gaseous WO2(SiHCl2)Cl by ωB97X-D3(BJ) => electric dipole magnitude 1.09 D
intermediate species in Sn–O bond rupture via F⁻ attack on Sn(OH)3-OSn(OH)3 (a molecular model of SnO2) in aqueous medium, 6 further explicit waters, etchant at 1 mol/L, a path on which the metal first binds the new group; at this point: with the bond whole and a new group other than water on the metal by B3LYP-D4/C-PCM => Sn–O(leaving group) distance 2.124 Å, tin–fluorine distance in the new bond 2.050 Å, angle between the newly bound group and the leaving group at the reaction center 85 degrees
Si(110), with one H on each top Si atom, then modified (added HCl: 1.6 per nm²), recoil ejection of Cl from the surface, kick along the outward normal to the Cl atom, which has 1 Cl-Si bond to the surface and is outermost, 1.25 nm² cell at 0 K, one trajectory after a recoil of 4.276 eV by r2SCAN molecular dynamics => polar angle of the Cl2(SiH) flight direction upon escape from the surface 40 degrees, in-plane translational energy of Cl2(SiH) on leaving the surface 0.16 eV, kinetic part of the Cl2(SiH) rovibrational energy at escape 0.34 eV, substrate kinetic energy as Cl2(SiH) escapes from the surface 0.25 eV, max. displacement in the slab as the Cl2(SiH) group gets clear 0.29 Å
substitutional P on the Al site at the RuAl(110)/Ti(0001) coincidence interface, on the most compressed Al site, 1 solute/1.26 nm², 10:18 surface cells, twisted by 5.3°, Ti strained by -2.2% and -4.2% in plane by r2SCAN meta-GGA (remark: not checked against measurements; an idealized interface, with no sites tried inside the Ti) => ΔE_seg from a substitutional site in bulk RuAl (negative = attractive) 0.34 eV